Simulation summary

crystal & space group & case & functional & result \\
\hline
Pt2S2SeTe & Pm & - & PBE+D3(BJ) & atomic volume 19.3 Å3/atom \\
SnC7 & P-43m & on the lattice of GeC7 & PBE+D3(BJ) & computed bandgap 1.31 eV \\
NbZr$_{2}$Hf$_{2}$N$_{5}$ & R3m, #160 & under biaxial strain of -3% in the (0001) plane & SevenNet-0 (machine-learned potential) & E$_{strained}$ − E$_{unstrained}$ 20.25 meV per atom; average in-plane stress (tensile positive) -9.314 GPa \\
Li2VSe2 & I222 & - & PET-OMat-S (machine-learned potential) & heat of formation -0.85 eV/atom \\